Simulation summary

When orthorhombic Ta4NbV3W4Mo4 (No. 38) is calculated with TM (remark: doubtful: it includes the strain energy of another functional's geometry), the formation energy referenced to the Cmmm phases of TaNbWMo and TaVWMo is 6.857 meV/atom.